HgCd₂MgTe₄ [I-4] / HSE06 / computed band-gap energy 1.5 eV